Computed values

We ran DFT-PBEsol on SiGe2N4 (P2_1/m) (under biaxial strain of +3% in the (010) plane, other dimensions fixed) and found that its strain energy is 30.50 meV/atom and its mean in-plane stress σ∥ (positive = tensile) is 13.35 GPa.
When orthorhombic La2TiO5 (+0.8% uniaxial strain parallel to [100]) is calculated with PET-OMat-S+D3(BJ) (machine-learned potential), the strain energy is 0.345 meV/atom and the applied uniaxial stress (σ > 0 for tension) is 0.893 GPa.
When HfSiC2 (P6_3mc) ((0001)-plane biaxial strain: +0.8%) is calculated with SevenNet-0 (machine-learned potential), the strain energy is 1.406 meV/atom and the mean in-plane stress σ∥ (positive = tensile) is 2.171 GPa.
We ran PET-OMat-S (machine-learned potential) on hexagonal RbMgF3 ((0001)-plane biaxial strain: +1.2%) and found that its strain energy is 1.431 meV/atom and its mean in-plane stress σ∥ (positive = tensile) is 1.295 GPa.
When SiSn (R3m) (-1.5% uniaxial strain along [11-20]) is calculated with MACE-MPA-0 (machine-learned potential), the strain energy is 1.150 meV/atom and the applied uniaxial stress (σ > 0 for tension) is -0.892 GPa.
When B3N2P (Cm) (-1.2% uniaxial strain parallel to [010]) is calculated with MACE-MPA-0+D3(BJ) (machine-learned potential) (remark: doubtful: it relaxed to a cell whose proportions differ from the given one's by over 8%), the strain energy is 0.993 meV/atom and the applied uniaxial stress (σ > 0 for tension) is -3.526 GPa.
We ran PET-OMat-S (machine-learned potential) on Fe2CoNiB2 (Pma2) ((001)-plane biaxial strain: +1%) and found that its strain energy is 1.959 meV/atom and its mean in-plane stress σ∥ (positive = tensile) is 3.490 GPa.
We ran DFT-PBE on GaAlNP (P3m1) ([11-20]–[1-100] shear strain: +1.5%) and found that its strain energy is 0.531 meV/atom and its shear stress component is 0.782 GPa.
We ran PET-OMAD-S (machine-learned potential) on W2Ta3 (Fmmm) (-2% uniaxial strain parallel to [100]) and found that its strain energy is 3.805 meV/atom and its applied uniaxial stress (σ > 0 for tension) is -3.760 GPa.
When delta-MoN (P6_3mc) (under biaxial strain of +1.5% in the (0001) plane, other dimensions fixed) is calculated with PET-OMAD-S (machine-learned potential), the strain energy is 9.355 meV/atom and the mean in-plane stress σ∥ (positive = tensile) is 9.857 GPa.
We ran PET-MAD-S 1.6 (machine-learned potential) on Si-XII ((0001)-plane biaxial strain: +1%) and found that its strain energy is 2.115 meV/atom and its mean in-plane stress σ∥ (positive = tensile) is 1.883 GPa.
When Bi8Te9 (R-3m) (under biaxial strain of +2.25% in the (0001) plane, other dimensions fixed) is calculated with PBE+D4, the strain energy is 10.31 meV/atom and the mean in-plane stress σ∥ (positive = tensile) is 2.021 GPa.
When In2PAs (P-4m2) (-0.5% biaxial strain in the (001) plane) is calculated with DFT-PBEsol, the strain energy is 0.455 meV/atom and the mean in-plane stress σ∥ (positive = tensile) is -0.419 GPa.
We ran DFT-PBEsol on CsKPtF6 (F-43m) (+2% uniaxial strain along [111]) and found that its strain energy is 0.026 meV/atom and its applied uniaxial stress (σ > 0 for tension) is 0.184 GPa.
We ran rigid-ion Morse (force field) on Mg3Zn2O5 (R-3m) (-2% uniaxial strain parallel to [1-100]) and found that its strain energy is 3.223 meV/atom and its applied uniaxial stress (σ > 0 for tension) is -5.551 GPa.
We ran DFT-PBEsol on BaSrO2 (R-3m) ((11-20)-plane biaxial strain: -3.6%) (remark: doubtful) and found that its strain energy is 26.21 meV/atom.
We ran DFT-PBE on anti-CdCl2-type Cs2O ((0001)-plane biaxial strain: -3.6%) and found that its strain energy is 8.501 meV/atom and its mean in-plane stress σ∥ (positive = tensile) is -1.069 GPa.
We ran DFT-PBE on Si4GeC3 (P-43m) (+1% [111] uniaxial strain, lateral dimensions fixed) and found that its strain energy is 1.053 meV/atom and its applied uniaxial stress (σ > 0 for tension) is 3.174 GPa.
We ran MACE-MPA-0 (machine-learned potential) on Sr2ZrSnO6 (I4/m) ((100)-plane biaxial strain: -0.75%) and found that its strain energy is 1.431 meV/atom and its mean in-plane stress σ∥ (positive = tensile) is -2.208 GPa.
When GaAlO3 (P2_1) (+1.5% [100] uniaxial strain, lateral dimensions fixed) is calculated with PET-MAD-S 1.6 (machine-learned potential), the strain energy is 1.144 meV/atom and the applied uniaxial stress (σ > 0 for tension) is 1.795 GPa.
When HfTi3O8 (C2/m) ((001)-plane biaxial strain: +3.6%) is calculated with DFT-PBE, the strain energy is 27.44 meV/atom and the mean in-plane stress σ∥ (positive = tensile) is 11.04 GPa.
When ZrTi3Se8 (P-4m2) (under biaxial strain of +2% in the (100) plane, other dimensions fixed) is calculated with MACE-MPA-0 (machine-learned potential), the strain energy is 3.829 meV/atom and the mean in-plane stress σ∥ (positive = tensile) is 1.184 GPa.
We ran vdW-DF-C09 on wurtzite CdSe (P6_3mc) (under biaxial strain of +1.5% in the (0001) plane, other dimensions fixed) and found that its strain energy is 4.877 meV/atom and its mean in-plane stress σ∥ (positive = tensile) is 1.714 GPa.
We ran PW91 on LuBa2Cu3O6 (P4/mmm) (+2.4% uniaxial strain parallel to [001]) and found that its strain energy is 2.624 meV/atom and its applied uniaxial stress (σ > 0 for tension) is 2.266 GPa.
We ran SevenNet-0 (machine-learned potential) on R-phase BiFeO3 ((0001)-plane biaxial strain: +0.75%) and found that its strain energy is 0.973 meV/atom and its mean in-plane stress σ∥ (positive = tensile) is 1.598 GPa.
We ran PET-OMAD-S (machine-learned potential) on a two-dimensional crystal of Sb2Te3 (uniaxial strain of +4% in the sheet plane, transverse to the shortest primitive vector, no Poisson relaxation) and found that its strain energy is 2.771 meV/atom and its uniaxial stress as force per unit width (positive for tension) is 0.467 N/m.
We ran DFT (LDA) on a two-dimensional crystal of SnGeBi4Te8 (uniaxial strain εyy = +2%, y in-plane and ⊥ shortest lattice vector) and found that its strain energy is 2.288 meV/atom and its uniaxial stress as force per unit width (positive for tension) is 1.604 N/m.
We ran DFT-PBEsol on MgCd4Se5 (I-4m2) (+2% uniaxial strain parallel to [110]) and found that its strain energy is 0.839 meV/atom and its applied uniaxial stress (σ > 0 for tension) is 0.534 GPa.
We ran PET-OMAD-S (machine-learned potential) on Zn4SiGe3N8 (P1) (-2.4% uniaxial strain parallel to [010]) and found that its strain energy is 3.742 meV/atom and its applied uniaxial stress (σ > 0 for tension) is -4.262 GPa.
When a two-dimensional crystal of CeLaTe6 (biaxially strained in plane by -0.5%) is calculated with DFT-PBEsol, the strain energy is 0.871 meV/atom and the mean in-plane 2D stress (positive = tensile) is -1.056 N/m.
We ran SevenNet-l3i5 (machine-learned potential) on YCu4Al8 (I4/mmm) (under biaxial strain of +2% in the (100) plane, other dimensions fixed) and found that its strain energy is 8.584 meV/atom and its mean in-plane stress σ∥ (positive = tensile) is 4.292 GPa.
When laffittite (AgHgAsS3) ((010)-plane biaxial strain: -0.8%) is calculated with DFT-PBE, the strain energy is 0.564 meV/atom and the mean in-plane stress σ∥ (positive = tensile) is -0.426 GPa.